First-principles data

1. cubic WCdSr2O6: an optimally tuned hybrid with spin-orbit coupling theoretical band-gap energy 4.95 eV
2. KNaMg2H6 (Fm-3m): r2SCAN+rVV10 crystal density 1.64 g/cm^3, ΔE vs. competing phases 13 meV atom⁻¹, atomization energy per atom 2.30 eV atom⁻¹
3. potassium calcium tantalum sulfide (KCaTaS4) (Pnma, No. 62): r2SCAN+rVV10 crystal density 3.07 g/cm^3, atomization energy per atom 5.00 eV atom⁻¹
4. sodium thallium chloride (NaTlCl3) (R3, No. 146): r2SCAN, of the electrons alone, at long wavelengths refractive index anisotropy (Δn) 0.002, optical refractive index 1.810
5. sodium titanium bromide (Na2TiBr6) (P-31m, No. 162): DFT-r2SCAN magnetic moment per atom 0.00 μB per atom
6. palladium gold oxide (PdAu2O4) (I41/a, No. 88): DFT-r2SCAN K_0 146 GPa
7. Co2ThB2N (I4/mmm, No. 139): DFT-r2SCAN phonon-limited resistivity at 300 K along the most conductive direction (r2SCAN) 19.25 μΩ·cm
8. Zr-Cu-Bi compound Zr6CuBi2 (P-62m, No. 189): DFT-PBEsol E_f -0.35 eV atom⁻¹
9. tungsten sulfoselenide (R3m, No. 160), carriers: electrons, per-atom: 0.05: DFT-r2SCAN r2SCAN superconducting transition temperature at a doping of 0.05 electrons per atom 11.6 K, superconducting critical temperature T_c at an electron doping of 0.05 per atom (anisotropic theory, r2SCAN) 11.5 K, λ (r2SCAN, electron doping of 0.05 e/atom) 1.17, r2SCAN logarithmically averaged phonon energy ħω_log with 0.05 added electrons per atom 11.2 meV
10. carbon (Fd-3m, No. 227): DFT-r2SCAN E_f 0.11 eV atom⁻¹; vs experiment: formation enthalpy = 1.9 kJ/mol (diamond)
11. sodium niobium oxide (R3c, No. 161): DFT-r2SCAN optical permittivity ε_opt 4.78, lowest zone-centre optical mode frequency 101 cm⁻¹, highest Γ-point phonon frequency including LO–TO splitting 916 cm⁻¹, lowest polar transverse optical phonon frequency ω_TO 101 cm⁻¹, static birefringence 1.34
12. Mg(HCO2)2 (P21/c, No. 14): DFT-r2SCAN optical permittivity ε_opt 2.37, lowest zone-centre optical mode frequency 77 cm⁻¹, highest Γ-point phonon frequency including LO–TO splitting 3040 cm⁻¹
13. La3Ga5SnO14 (P321): DFT-r2SCAN electron effective mass m* 0.43 m_e
14. MoKAsO6 (Ima2, No. 46), spin-paired calculation: DFT-r2SCAN crystal density 4.16 g/cm^3, atomization energy per atom 4.75 eV atom⁻¹
15. Ca-Zr-Pt compound CaZrPt (F-43m, No. 216): r2SCAN, from the optical spectrum free-carrier plasma energy 4.17 eV
16. calcium ytterbium fluoride (CaYbF4) (P4/nmm, No. 129): DFT-HSE06 theoretical band-gap energy 2.25 eV
17. barium hafnium selenide (Ba2HfSe4) (I4/mmm, No. 139): DFT-r2SCAN E_f -2.04 eV atom⁻¹
18. Cs2HI3Cl2 (C2/m): vdW-DF-cx magnetic moment per atom 0.00 μB per atom
19. rubidium germanium chloride (P21/m, No. 11): DFT-r2SCAN crystal density 2.81 g/cm^3, ΔE vs. competing phases -47 meV atom⁻¹, atomization energy per atom 3.22 eV atom⁻¹
20. In2IBr (Pmmn): r2SCAN+rVV10 magnetic moment per atom 0.00 μB per atom
21. yttrium scandium osmium telluride (Y3Sc3OsTe2) (P-62m, No. 189): DFT-r2SCAN signed spin polarisation of the current (majority +, minority −) 0.0 %, ħω_p (minimum over directions) 1.55 eV, free-carrier plasma frequency along the direction where it is highest 2.34 eV, bulk resistivity times mean free path, ρ_0λ 30.1 10⁻¹⁶ Ω m², product of bulk resistivity and mean free path along the most favourable axis 18.4 10⁻¹⁶ Ω m², worst-axis ρλ product 44.1 10⁻¹⁶ Ω m²
22. CaSrTe2O6 (P-1, No. 2): DD-r2SCANH with spin-orbit coupling theoretical band-gap energy 4.96 eV
23. silver platinum oxide (AgPt3O6) (Cmmm, No. 65): DFT-r2SCAN width of the spectral range with hyperbolic behavior 0.34 eV, CIELAB chroma 4, lightness L* 67, colour coordinate a* 0.00, b* 4, lowest principal plasma energy 1.72 eV
24. lutetium indium gallium oxide (LuInGa2O6) (Pna21, No. 33): DFT-r2SCAN electron effective mass m* 0.31 m_e
25. lithium nickel nitride (LiNiN) (Pmc21, No. 26): DFT-r2SCAN E_f -0.11 eV atom⁻¹
26. CdSnSiO5 (C2/c): a calculation of effective masses (r2SCAN on HSE06's structure, without spin-orbit coupling) mean hole effective mass m_h* 4.79 m_e, m*_DOS,e 0.34 m_e, electron effective mass in the lightest direction 0.31 m_e, m*_e along the heaviest axis 0.38 m_e, splitting between the lowest and next conduction bands at the conduction band minimum 3.31 eV, DOS effective mass m_d* for holes 9.50 m_e
27. niobium phosphide (NbP4) (C2/c, No. 15): PBEsol, at 300 K with vibrations mean atomic volume at T = 300 K from the PBEsol functional with lattice vibrations 17.12 Å3/atom
28. sodium metaaluminate (I-42d, No. 122): DFT-r2SCAN optical permittivity ε_opt 2.52, lowest zone-centre optical mode frequency 142 cm⁻¹, highest Γ-point phonon frequency including LO–TO splitting 917 cm⁻¹
29. cesium silver mercury oxide (CsAgHg3O4) (P-421m, No. 113): DFT-r2SCAN crystal density 7.79 g/cm^3, ΔE vs. competing phases 54 meV atom⁻¹, atomization energy per atom 2.33 eV atom⁻¹
30. barium lead tungsten oxide (BaPbW2O8) (I-4, No. 82): DFT-r2SCAN cell volume per atom 15.9 Å3/atom
31. TlPo2 (I4/mmm, No. 139): r2SCAN+rVV10 crystal density 8.64 g/cm^3, ΔE vs. competing phases 61 meV atom⁻¹, atomization energy per atom 2.50 eV atom⁻¹, density of states at the Fermi level 0.37 per eV per atom
32. silver beryllium zinc phosphide (AgBe2Zn2P3) (R-3m, No. 166): DFT-r2SCAN magnetic moment per atom 0.00 μB per atom